Computed values

## KLiTe (potassium lithium telluride) (P4/nmm)
rev-vdW-DF2 results
calculated smallest valence-to-conduction band gap at the same k-point: 2.527 eV